DFT results

Q: What does MACE-MPA-0 (machine-learned potential) give for BaNbAuAs2 (space group No. 119)?
A: The shear modulus (Hill average) is 21.23 GPa, the Young's modulus (Hill average) is 56.95 GPa, the elastic constant C11 is 104.5 GPa, the elastic constant C12 is 54.96 GPa, the elastic constant C13 is 37.63 GPa and the elastic constant C33 is 79.82 GPa.